Relaxed structures from a DFT study of these cases:
- bis(cyclopentadienyl)dimethylhafnium adsorbed on a disordered RuO2 layer on Ru(0001), with 3.8 OH per nm² (a model of ruthenium's native oxide)
- the reaction HfCp2Me2 → HfC11H13* + CH3* (HfCp2Me2 = bis(cyclopentadienyl)dimethylhafnium) on a disordered RuO2 layer on Ru(0001), with 3.8 OH per nm² (a model of ruthenium's native oxide)
- the reaction HfCp2Me2 → Hf(C5H5)2Me* + Me* (HfCp2Me2 = bis(cyclopentadienyl)dimethylhafnium) on a disordered RuO2 layer on Ru(0001), with 3.8 OH per nm² (a model of ruthenium's native oxide)
- the reaction O-H* + HfCp2Me2 → O-Hf(C5H5)Me2* + CpH (HfCp2Me2 = bis(cyclopentadienyl)dimethylhafnium) on a disordered RuO2 layer on Ru(0001), with 3.8 OH per nm² (a model of ruthenium's native oxide)

They can include metastable forms and reference structures, such as a clean host or a free molecule. Learned potentials proposed many of the starting structures, and made any amorphous part.

A slab (C12H22HfO35Ru91, net moment 4.8 μB), relaxed in r2SCAN+rVV10 with the first 25 atoms held:
161
Lattice="13.485 0 0 -6.7425 11.6784 0 0 0 30" pbc="T T F"
Ru 1.348 0.779 6
Ru 4.045 0.779 6
Ru 6.742 0.779 6
Ru 9.44 0.779 6
Ru 12.136 0.779 6
Ru 0 3.114 6
Ru 2.697 3.114 6
Ru 5.394 3.114 6
Ru 8.091 3.114 6
Ru 10.788 3.114 6
Ru -1.348 5.45 6
Ru 1.348 5.45 6
Ru 4.045 5.45 6
Ru 6.742 5.45 6
Ru 9.44 5.45 6
Ru -2.697 7.786 6
Ru 0 7.786 6
Ru 2.697 7.786 6
Ru 5.394 7.786 6
Ru 8.091 7.786 6
Ru -4.045 10.121 6
Ru -1.348 10.121 6
Ru 1.348 10.121 6
Ru 4.045 10.121 6
Ru 6.742 10.121 6
Ru 5.388 1.563 8.027
Ru 1.343 3.897 8.034
Ru 6.749 3.871 8.044
Ru 9.42 3.873 8.026
Ru -2.677 6.223 8.024
Ru -0.022 6.24 8.039
Ru 2.725 6.236 8.049
Ru 8.085 6.244 8.031
Ru -4.042 8.547 8.042
Ru -1.35 8.568 8.047
Ru 1.349 8.566 8.037
Ru 6.747 8.558 8.017
Ru -5.371 10.918 8.035
Ru -2.706 10.891 8.038
Ru 0.011 1.54 8.073
Ru 10.779 1.537 8.073
Ru 2.671 1.567 8.076
Ru 8.099 1.553 8.078
Ru -1.357 3.893 8.062
Ru 4.043 3.9 8.057
Ru 5.396 6.221 8.053
Ru 4.073 8.597 8.067
Ru -0.004 10.895 8.06
Ru 2.712 10.88 8.088
Ru 5.391 10.917 8.068
Ru 9.44 5.42 10.02
Ru 1.343 5.525 10.029
Ru 6.823 10.249 10.049
Ru 6.676 0.747 10.108
Ru 4.045 0.872 10.111
Ru 5.39 3.089 10.114
Ru 10.739 3.084 10.06
Ru -0.026 3.188 10.085
Ru 6.764 5.405 10.073
Ru 4.092 5.467 10.147
Ru -2.696 7.725 10.089
Ru 5.419 7.709 10.139
Ru -0.022 7.796 10.114
Ru 2.771 7.794 10.096
Ru 8.16 7.782 10.125
Ru 1.248 10.028 10.141
Ru -3.984 10.059 10.108
Ru -1.304 10.126 10.148
Ru 1.312 0.833 10.237
Ru 9.435 0.85 10.217
Ru 12.172 0.815 10.175
Ru 8.116 3.023 10.189
Ru 2.624 3.176 10.151
Ru -1.311 5.439 10.186
Ru 4.247 10.07 10.277
O 2.601 10.752 11.391
O -0.618 4.231 11.807
O -2.747 9.827 11.836
O 8.997 2.121 11.864
O 9.524 5.065 11.924
O 6.54 0.533 12.024
O 4.027 1.318 11.99
O 6.718 5.116 12.037
O 1.165 6.071 11.989
O 2.298 3.455 12.114
O 5.613 7.493 12.072
O 8.44 7.649 12.15
O 2.965 7.934 12.077
O 11.959 1.171 12.204
Ru 6.818 8.972 12.243
O 5.099 10.027 12.229
O 1.343 1.047 12.258
Ru 6.564 11.405 12.35
Ru -3.884 11.51 12.344
Ru 4.181 3.248 12.387
O 4.12 5.296 12.383
Ru 7.067 2.313 12.67
Ru -2.161 5.466 12.743
Ru -0.305 7.472 12.681
Ru -3.023 7.98 12.655
Ru 1.677 9.347 12.655
Ru -0.827 10.382 12.762
O -5.374 10.275 12.89
Ru 8.163 5.818 13.117
Ru 0.867 4.534 13.16
Ru 2.623 6.432 13.256
Ru 5.719 6.085 13.437
O 5.448 2.668 13.622
O 11.046 3.758 13.623
O 7.998 3.883 13.643
O -1.459 8.663 13.619
O -0.534 5.819 13.806
O -3.462 6.453 13.83
O 1.264 7.825 13.828
O 0.752 10.537 13.78
Ru 12.106 2.072 13.889
O -2.417 11.258 13.86
H 4.609 0.484 14.072
Ru 9.482 2.723 14.08
O 0.174 2.984 14.067
H 7.962 0.52 14.21
O 13.003 0.269 14.366
O 7.862 1.49 14.359
O 7.189 6.921 14.353
O 4.211 7.017 14.462
O 2.259 4.909 14.63
H 5.601 3.968 14.658
H 5.572 11.416 14.787
O 5.588 4.895 14.965
O 10.802 1.604 15.052
H 4.156 6.461 15.255
H 1.776 5.251 15.395
H 8.347 4.074 15.809
H 6.43 2.463 16.028
C 9.334 3.582 15.96
H 10.154 4.288 16.086
H 9.128 6.591 16.082
H 9.353 2.734 16.657
H 6.549 6.544 16.716
C 6.479 2.619 17.096
C 8.733 6.5 17.084
H 5.134 4.345 17.417
C 7.36 6.482 17.426
H 7.933 1.054 17.715
C 5.801 3.609 17.837
C 7.283 1.872 17.989
Hf 8.177 4.229 18.001
H -2.926 6.315 18.338
C 9.483 6.358 18.27
C 7.267 6.364 18.836
H 10.77 3.966 19.063
H 9.981 2.388 19.189
C 6.183 3.467 19.2
C 7.092 2.386 19.29
C 9.829 3.465 19.309
H 6.355 6.35 19.41
C 8.579 6.272 19.357
H 5.819 4.054 20.029
H 7.569 2.031 20.189
H 9.654 3.641 20.376
H 8.847 6.16 20.396

A slab (C12H22HfO35Ru91, net moment 3.7 μB), relaxed in r2SCAN+rVV10 with the first 25 atoms held:
161
Lattice="13.485 0 0 -6.7425 11.6784 0 0 0 30" pbc="T T F"
Ru 1.348 0.779 6
Ru 4.045 0.779 6
Ru 6.742 0.779 6
Ru 9.44 0.779 6
Ru 12.136 0.779 6
Ru 0 3.114 6
Ru 2.697 3.114 6
Ru 5.394 3.114 6
Ru 8.091 3.114 6
Ru 10.788 3.114 6
Ru -1.348 5.45 6
Ru 1.348 5.45 6
Ru 4.045 5.45 6
Ru 6.742 5.45 6
Ru 9.44 5.45 6
Ru -2.697 7.786 6
Ru 0 7.786 6
Ru 2.697 7.786 6
Ru 5.394 7.786 6
Ru 8.091 7.786 6
Ru -4.045 10.121 6
Ru -1.348 10.121 6
Ru 1.348 10.121 6
Ru 4.045 10.121 6
Ru 6.742 10.121 6
Ru 5.39 1.557 8.032
Ru 1.345 3.897 8.024
Ru 4.041 3.898 8.047
Ru 9.433 3.885 8.006
Ru -2.677 6.235 8.031
Ru -0.016 6.247 8.031
Ru -4.045 8.534 8.019
Ru 1.352 8.572 8.039
Ru 6.744 8.555 8.01
Ru -5.384 10.919 8.017
Ru -2.685 10.893 8.046
Ru 0.002 1.549 8.058
Ru 8.1 1.545 8.064
Ru 10.785 1.548 8.067
Ru 2.681 1.563 8.076
Ru -1.355 3.898 8.053
Ru 6.746 3.88 8.057
Ru 2.735 6.238 8.051
Ru 5.412 6.206 8.071
Ru 8.077 6.241 8.053
Ru -1.348 8.583 8.085
Ru 4.074 8.589 8.063
Ru -0.024 10.879 8.085
Ru 2.702 10.888 8.105
Ru 5.385 10.921 8.059
Ru 9.454 5.435 10.03
Ru 1.355 5.523 10.022
Ru -4.058 10.114 10.029
Ru 6.795 10.258 10.049
Ru 6.706 0.75 10.125
Ru 4.051 0.853 10.134
Ru 5.406 3.073 10.114
Ru 8.089 3.06 10.095
Ru 10.742 3.105 10.053
Ru -0.021 3.203 10.066
Ru 2.619 3.157 10.146
Ru 6.789 5.364 10.143
Ru 5.433 7.689 10.136
Ru -2.699 7.774 10.109
Ru -0.01 7.792 10.136
Ru 2.794 7.785 10.107
Ru 8.185 7.793 10.135
Ru 1.317 0.815 10.17
Ru 12.168 0.824 10.183
Ru 9.443 0.862 10.189
Ru -1.3 5.44 10.165
Ru 4.114 5.442 10.156
Ru 1.24 10.027 10.173
Ru 4.247 10.041 10.259
Ru -1.355 10.087 10.288
O 2.646 10.785 11.341
O -0.5 4.243 11.772
O 8.976 2.268 11.931
O 9.598 5.179 11.947
O 1.306 6.027 12
O 5.708 7.346 12.031
O 6.726 0.6 12.067
O 4.032 1.177 12.066
O 2.29 3.401 12.12
O 8.502 7.741 12.115
O 3.08 7.886 12.081
O 1.228 0.986 12.174
O 11.861 1.133 12.205
Ru 6.795 8.904 12.223
O 5.017 9.918 12.225
O -2.337 10.205 12.16
Ru -3.981 11.421 12.211
Ru 4.162 3.197 12.347
O 6.985 4.813 12.28
Ru 6.942 2.532 12.439
O 4.245 5.208 12.403
Ru 6.434 11.341 12.352
Ru -0.087 7.444 12.644
Ru -2.06 5.58 12.683
Ru 1.861 9.316 12.657
Ru -2.789 8.251 12.766
O -5.474 10.293 12.829
Ru -0.465 10.508 12.932
Ru 0.936 4.503 13.161
Ru 8.345 5.947 13.226
O 11.107 3.773 13.346
Ru 2.772 6.378 13.271
Ru 5.875 5.968 13.478
O 5.405 2.709 13.559
O -1.121 8.715 13.67
Ru 12.111 2.126 13.814
Ru 9.415 2.883 13.755
O -0.436 5.833 13.777
O -3.269 6.612 13.783
O 1.446 7.793 13.845
O 1.177 10.592 13.857
H 7.888 0.864 14.03
O 0.192 2.99 14.06
H 5.208 0.749 14.167
O 7.751 1.821 14.193
O 8.541 4.381 14.345
O 7.176 7.099 14.292
O 12.896 0.292 14.382
O 4.366 6.931 14.45
H -4.76 8.76 14.519
C -3.71 9.027 14.467
H -3.558 10.107 14.494
H 3.124 1.699 14.582
O 2.374 4.834 14.606
O -1.409 11.546 14.563
H 5.451 11.456 14.801
O 10.591 1.981 14.891
H 6.684 4.273 14.999
O 5.859 4.791 14.983
H -3.137 8.538 15.245
H 4.323 6.524 15.327
H 1.954 5.138 15.422
C 3.271 1.636 15.652
H 8.054 0.56 15.954
H 4.888 3.123 16.021
H 1.766 0.115 16.227
C 4.212 2.376 16.412
H 0.658 9.675 16.379
C 2.542 0.806 16.521
Hf 4.987 0.035 16.648
C 7.5 0.179 16.791
H -3.888 9.802 16.94
C 0.422 10.506 17.03
H -2.343 8.963 17.155
C -2.883 9.893 17.355
C 3.008 1.041 17.838
C 6.971 0.962 17.835
C 4.022 2.021 17.773
H 7.055 2.035 17.922
C -0.28 10.45 18.255
H -3.001 9.953 18.444
H 4.561 2.431 18.612
C 6.324 0.086 18.748
H 2.652 0.549 18.729
H -0.67 9.559 18.719
H 5.821 0.372 19.659

A slab (C12H22HfO35Ru91, net moment 3.1 μB), relaxed in r2SCAN+rVV10 with the first 25 atoms held:
161
Lattice="13.485 0 0 -6.7425 11.6784 0 0 0 30" pbc="T T F"
Ru 1.348 0.779 6
Ru 4.045 0.779 6
Ru 6.742 0.779 6
Ru 9.44 0.779 6
Ru 12.136 0.779 6
Ru 0 3.114 6
Ru 2.697 3.114 6
Ru 5.394 3.114 6
Ru 8.091 3.114 6
Ru 10.788 3.114 6
Ru -1.348 5.45 6
Ru 1.348 5.45 6
Ru 4.045 5.45 6
Ru 6.742 5.45 6
Ru 9.44 5.45 6
Ru -2.697 7.786 6
Ru 0 7.786 6
Ru 2.697 7.786 6
Ru 5.394 7.786 6
Ru 8.091 7.786 6
Ru -4.045 10.121 6
Ru -1.348 10.121 6
Ru 1.348 10.121 6
Ru 4.045 10.121 6
Ru 6.742 10.121 6
Ru 5.393 1.563 8.03
Ru 1.345 3.898 8.024
Ru 4.042 3.9 8.048
Ru 9.434 3.883 8.01
Ru -2.677 6.231 8.027
Ru -0.017 6.25 8.034
Ru -4.04 8.54 8.026
Ru 1.353 8.573 8.036
Ru 6.743 8.557 8.011
Ru -5.37 10.913 8.035
Ru 0.002 1.545 8.054
Ru 8.098 1.548 8.067
Ru 2.677 1.567 8.064
Ru 10.785 1.551 8.065
Ru -1.354 3.898 8.054
Ru 6.749 3.881 8.058
Ru 2.734 6.238 8.051
Ru 5.411 6.205 8.071
Ru 8.076 6.238 8.053
Ru -1.346 8.587 8.086
Ru 4.074 8.585 8.065
Ru -2.693 10.889 8.053
Ru -0.028 10.885 8.075
Ru 2.706 10.891 8.098
Ru 5.387 10.919 8.058
Ru 9.453 5.43 10.032
Ru 1.35 5.521 10.022
Ru 6.694 0.748 10.126
Ru 1.311 0.821 10.147
Ru 4.048 0.856 10.093
Ru 5.411 3.08 10.117
Ru 8.098 3.061 10.106
Ru 10.748 3.103 10.054
Ru -0.021 3.197 10.067
Ru 2.617 3.152 10.139
Ru 6.783 5.362 10.146
Ru 5.43 7.681 10.14
Ru -2.685 7.779 10.118
Ru 0.001 7.798 10.127
Ru 2.793 7.782 10.113
Ru 8.181 7.787 10.123
Ru 1.241 10.036 10.149
Ru -4.043 10.076 10.074
Ru 6.804 10.26 10.051
Ru 12.166 0.821 10.185
Ru 9.442 0.864 10.185
Ru -1.293 5.435 10.16
Ru 4.11 5.439 10.157
Ru 4.247 10.036 10.252
Ru -1.357 10.113 10.283
O 2.652 10.785 11.315
O -0.535 4.231 11.767
O 8.946 2.255 11.945
O 4.007 1.202 12.034
O 9.568 5.177 11.952
O 1.273 6.011 11.999
O 5.704 7.329 12.032
O 6.683 0.584 12.072
O 2.286 3.393 12.116
O 8.49 7.742 12.107
O 3.094 7.845 12.088
O 1.177 0.999 12.172
O 11.825 1.103 12.2
Ru 6.775 8.902 12.207
O 5 9.9 12.217
O -2.375 10.249 12.176
O 6.964 4.805 12.291
Ru -4.015 11.516 12.309
Ru 4.161 3.184 12.351
O 4.229 5.195 12.419
Ru 6.419 11.326 12.358
Ru 6.924 2.496 12.46
Ru -2.862 8.257 12.646
Ru 1.859 9.272 12.582
Ru -2.104 5.573 12.693
Ru -0.141 7.434 12.655
O -5.507 10.239 12.869
Ru -0.474 10.478 12.908
Ru 0.903 4.488 13.159
Ru 8.312 5.95 13.23
O 11.074 3.765 13.337
Ru 2.746 6.346 13.272
Ru 5.852 5.959 13.489
O 5.389 2.692 13.576
O -1.216 8.705 13.608
O -3.315 6.707 13.736
O 1.246 10.59 13.737
Ru 12.074 2.11 13.807
Ru 9.386 2.882 13.768
O -0.47 5.817 13.784
O 1.415 7.772 13.798
H 7.922 0.831 14.089
O 0.158 2.97 14.051
O 7.743 1.785 14.229
O 7.154 7.099 14.295
C 2.741 0.083 14.38
O 12.832 0.276 14.382
O 8.521 4.389 14.354
O 4.332 6.907 14.457
H 5.523 0.569 14.579
H 3.359 0.952 14.608
O 2.316 4.826 14.625
H 1.705 0.247 14.671
H -3.6 10.85 14.807
O -1.09 11.313 14.804
H 5.379 11.438 14.785
O 10.571 1.993 14.908
H 6.617 4.259 15.044
O 5.803 4.788 14.995
H 4.293 6.484 15.328
H 1.878 5.168 15.416
H 1.072 9.268 15.471
H 5.189 2.356 15.799
H -1.212 7.981 15.987
C 0.568 9.238 16.42
H 7.65 1.771 16.676
C 5.425 1.875 16.737
C -0.639 8.561 16.695
H -3.453 9.453 16.742
Hf -1.104 11.041 16.892
H -3.968 11.131 16.938
C 6.731 1.581 17.21
C -3.23 10.394 17.259
C 0.974 9.915 17.591
H 3.43 1.544 17.652
C 4.503 1.47 17.721
H 1.861 10.521 17.695
C -0.967 8.793 18.051
H -3.411 10.214 18.324
C 6.606 1.02 18.499
H -1.836 8.414 18.564
C 0.023 9.626 18.608
C 5.23 0.923 18.806
H 7.42 0.701 19.13
H 0.052 9.981 19.627
H 4.805 0.508 19.708

A slab (C12H22HfO35Ru91, net moment 3.9 μB), relaxed in r2SCAN+rVV10 with the first 25 atoms held:
161
Lattice="13.485 0 0 -6.7425 11.6784 0 0 0 30" pbc="T T F"
Ru 1.348 0.779 6
Ru 4.045 0.779 6
Ru 6.742 0.779 6
Ru 9.44 0.779 6
Ru 12.136 0.779 6
Ru 0 3.114 6
Ru 2.697 3.114 6
Ru 5.394 3.114 6
Ru 8.091 3.114 6
Ru 10.788 3.114 6
Ru -1.348 5.45 6
Ru 1.348 5.45 6
Ru 4.045 5.45 6
Ru 6.742 5.45 6
Ru 9.44 5.45 6
Ru -2.697 7.786 6
Ru 0 7.786 6
Ru 2.697 7.786 6
Ru 5.394 7.786 6
Ru 8.091 7.786 6
Ru -4.045 10.121 6
Ru -1.348 10.121 6
Ru 1.348 10.121 6
Ru 4.045 10.121 6
Ru 6.742 10.121 6
Ru 5.386 1.562 8.028
Ru 1.345 3.895 8.032
Ru 6.744 3.875 8.046
Ru 9.421 3.878 8.026
Ru -2.674 6.224 8.021
Ru -0.019 6.241 8.035
Ru 2.726 6.238 8.047
Ru 8.083 6.243 8.037
Ru -4.044 8.546 8.044
Ru -1.351 8.566 8.046
Ru 1.35 8.567 8.034
Ru 6.748 8.559 8.021
Ru -5.372 10.918 8.039
Ru -2.708 10.892 8.039
Ru 0.009 1.536 8.073
Ru 8.096 1.549 8.071
Ru 10.781 1.538 8.073
Ru 2.67 1.568 8.077
Ru -1.356 3.892 8.058
Ru 4.044 3.899 8.058
Ru 5.4 6.222 8.059
Ru 4.073 8.595 8.067
Ru -0.006 10.896 8.059
Ru 2.711 10.884 8.094
Ru 5.389 10.919 8.071
Ru 9.439 5.422 10.02
Ru 1.345 5.523 10.024
Ru 6.674 0.75 10.106
Ru 4.044 0.868 10.112
Ru 8.106 3.037 10.149
Ru 5.384 3.088 10.116
Ru 10.74 3.088 10.055
Ru -0.023 3.182 10.079
Ru 2.627 3.178 10.148
Ru 6.768 5.402 10.089
Ru 4.095 5.462 10.147
Ru -2.697 7.721 10.087
Ru -0.022 7.797 10.111
Ru 2.772 7.793 10.099
Ru 8.162 7.774 10.138
Ru 1.245 10.028 10.137
Ru -3.985 10.054 10.111
Ru -1.305 10.126 10.14
Ru 6.82 10.255 10.055
Ru 1.313 0.829 10.229
Ru 9.431 0.847 10.207
Ru 12.171 0.815 10.188
Ru -1.308 5.437 10.177
Ru 5.415 7.703 10.152
Ru 4.244 10.066 10.281
O 2.591 10.747 11.394
O -0.6 4.209 11.787
O -2.771 9.81 11.841
O 8.942 2.127 11.871
O 9.478 4.992 11.914
O 6.53 0.53 12.024
O 4.025 1.293 12.001
O 1.174 6.047 11.985
O 2.314 3.441 12.11
O 6.769 5.116 12.069
O 5.6 7.472 12.082
O 2.974 7.918 12.078
O 11.931 1.141 12.231
O 8.416 7.619 12.18
Ru 6.804 8.955 12.227
O 5.08 10.003 12.225
O 1.327 1.017 12.26
Ru 4.193 3.21 12.412
O 4.16 5.263 12.387
Ru 6.536 11.389 12.378
Ru -3.897 11.493 12.355
Ru -3.031 7.955 12.642
Ru 1.668 9.316 12.636
Ru 7.031 2.287 12.734
Ru -2.161 5.407 12.708
Ru -0.305 7.435 12.663
Ru -0.847 10.355 12.749
O -5.395 10.258 12.904
Ru 0.866 4.504 13.154
Ru 8.222 5.789 13.157
Ru 2.634 6.412 13.248
Ru 5.695 6.056 13.42
O 11.031 3.691 13.542
O -1.464 8.629 13.598
O 5.434 2.662 13.688
O 8.068 3.855 13.798
O -0.551 5.773 13.784
O -3.449 6.402 13.81
O 1.265 7.789 13.813
O 0.733 10.493 13.77
Ru 12.1 2.052 13.921
Ru 9.481 2.543 13.854
O -2.43 11.227 13.873
O 0.185 2.955 14.026
H 7.884 0.377 14.127
H 4.602 0.451 14.085
O 7.875 1.354 14.314
O 12.911 0.209 14.415
O 4.212 6.946 14.499
O 7.212 7.014 14.482
O 2.243 4.905 14.642
H 5.633 3.951 14.79
H 5.44 11.359 14.767
O 10.671 1.801 15.111
O 5.643 4.89 15.051
H 4.146 6.286 15.211
H 1.738 5.275 15.378
H 9.582 5.023 15.528
C 7.221 6.951 15.868
H 6.811 5.91 16.104
H 7.879 3.051 16.223
H 8.242 7.163 16.238
H 6.523 7.692 16.271
C 9.446 4.616 16.52
C 8.555 3.571 16.889
H 4.717 5.294 17.185
C 10.135 5.036 17.677
H -2.607 5.816 17.719
Hf 7.728 5.582 18.001
C 5.238 5.374 18.129
H -3.912 7.743 18.187
C 8.713 3.343 18.272
H 5.728 3.25 18.528
H 5.308 7.566 18.534
C 5.801 4.285 18.823
C 9.667 4.267 18.77
C 5.575 6.56 18.824
C 8.75 7.403 18.822
H 8.187 2.603 18.854
H 8.052 8.239 18.935
H 9.997 4.353 19.794
H 9.184 7.22 19.811
C 6.481 4.796 19.963
C 6.326 6.201 19.967
H 7.004 4.213 20.707
H 6.734 6.883 20.696

A slab (C12H22HfO35Ru91, net moment 3.8 μB), relaxed in r2SCAN+rVV10 with the first 25 atoms held:
161
Lattice="13.485 0 0 -6.7425 11.6784 0 0 0 30" pbc="T T F"
Ru 1.348 0.779 6
Ru 4.045 0.779 6
Ru 6.742 0.779 6
Ru 9.44 0.779 6
Ru 12.136 0.779 6
Ru 0 3.114 6
Ru 2.697 3.114 6
Ru 5.394 3.114 6
Ru 8.091 3.114 6
Ru 10.788 3.114 6
Ru -1.348 5.45 6
Ru 1.348 5.45 6
Ru 4.045 5.45 6
Ru 6.742 5.45 6
Ru 9.44 5.45 6
Ru -2.697 7.786 6
Ru 0 7.786 6
Ru 2.697 7.786 6
Ru 5.394 7.786 6
Ru 8.091 7.786 6
Ru -4.045 10.121 6
Ru -1.348 10.121 6
Ru 1.348 10.121 6
Ru 4.045 10.121 6
Ru 6.742 10.121 6
Ru 5.387 1.561 8.028
Ru 1.345 3.894 8.033
Ru 6.745 3.874 8.035
Ru 9.418 3.877 8.03
Ru -2.676 6.222 8.025
Ru -0.024 6.24 8.036
Ru 2.725 6.234 8.042
Ru 8.087 6.244 8.04
Ru -4.044 8.546 8.046
Ru -1.35 8.569 8.047
Ru 1.348 8.567 8.034
Ru 6.751 8.556 8.019
Ru -5.37 10.92 8.035
Ru -2.706 10.893 8.04
Ru 0.011 1.54 8.073
Ru 10.777 1.536 8.073
Ru 2.674 1.568 8.081
Ru 8.097 1.55 8.076
Ru -1.359 3.891 8.063
Ru 4.044 3.898 8.058
Ru 5.401 6.221 8.054
Ru 4.075 8.598 8.061
Ru -0.006 10.896 8.062
Ru 2.711 10.878 8.083
Ru 5.39 10.918 8.066
Ru 9.441 5.429 10.029
Ru 1.34 5.526 10.022
Ru 6.824 10.253 10.044
Ru 6.677 0.753 10.113
Ru 4.049 0.878 10.129
Ru 5.398 3.092 10.11
Ru 10.736 3.083 10.063
Ru -0.025 3.187 10.084
Ru 6.771 5.406 10.081
Ru 4.093 5.471 10.143
Ru -2.696 7.726 10.089
Ru 5.418 7.71 10.132
Ru -0.021 7.795 10.111
Ru 2.768 7.795 10.079
Ru 8.165 7.779 10.145
Ru 1.246 10.027 10.143
Ru -3.986 10.06 10.108
Ru 1.315 0.835 10.235
Ru 9.43 0.848 10.213
Ru 12.175 0.812 10.172
Ru 8.109 3.017 10.185
Ru 2.625 3.176 10.16
Ru -1.312 5.435 10.186
Ru -1.306 10.129 10.158
Ru 4.248 10.072 10.275
O 2.597 10.751 11.391
O 8.994 2.141 11.817
O -0.622 4.215 11.808
O -2.749 9.832 11.83
O 9.501 5.079 11.928
O 6.561 0.579 12.039
O 4.046 1.337 12.016
O 1.151 6.059 11.976
O 2.941 7.939 12.046
O 2.297 3.454 12.112
O 6.772 5.164 12.068
O 5.607 7.504 12.063
O 11.977 1.177 12.206
O 8.423 7.644 12.199
Ru 6.824 8.974 12.232
O 5.107 10.033 12.218
O 1.355 1.047 12.257
O 4.133 5.311 12.331
Ru 6.577 11.405 12.345
Ru -3.868 11.522 12.347
Ru 4.186 3.271 12.387
Ru 7.111 2.349 12.732
Ru -2.163 5.448 12.733
Ru -0.309 7.46 12.669
Ru -3.017 7.98 12.65
Ru 1.666 9.351 12.657
Ru -0.825 10.411 12.764
O -5.359 10.278 12.882
Ru 0.872 4.526 13.154
Ru 8.197 5.832 13.189
Ru 2.623 6.427 13.221
Ru 5.736 6.109 13.401
O 5.497 2.813 13.62
O 11.047 3.734 13.627
O -1.451 8.671 13.594
O 8.074 3.899 13.735
O -0.538 5.81 13.79
O -3.439 6.447 13.826
O 1.262 7.817 13.813
O 0.749 10.548 13.78
Ru 12.135 2.048 13.899
O -2.432 11.242 13.871
H 4.582 0.456 14.137
O 0.195 2.977 14.083
Ru 9.533 2.711 14.173
H 7.982 0.527 14.275
O 4.202 7.077 14.305
O 13.05 0.256 14.367
O 7.906 1.501 14.401
O 2.307 4.891 14.589
O 7.142 6.865 14.561
H 5.614 11.416 14.799
O 10.835 1.482 15.024
H 5.607 4.087 14.98
O 5.776 5.034 15.098
H -4.706 8.468 15.204
H 4.147 6.89 15.253
H 1.866 5.218 15.385
C 9.556 3.458 16.065
H 8.917 4.337 16.057
C 8.655 8.086 16.205
H 10.581 3.72 16.328
H -3.437 6.356 16.252
H 5.057 8.401 16.295
H 6.703 2.952 16.62
H 9.171 2.681 16.723
Hf 6.806 6.171 16.689
C 9.295 6.947 16.75
H 4.294 4.079 17.011
H 4.061 7.086 16.976
C 5.049 7.569 17.006
H 7.126 9.449 17.042
C 7.777 8.599 17.168
C 6.454 3.691 17.369
C 5.186 4.269 17.587
H 5.106 8.013 18.003
C 8.872 6.823 18.094
C 7.353 4.257 18.303
C 7.914 7.824 18.345
H 8.389 3.988 18.423
C 5.303 5.193 18.647
H 9.232 6.095 18.801
H 4.509 5.804 19.044
C 6.631 5.167 19.105
H 7.393 7.994 19.274
H 7.029 5.745 19.923
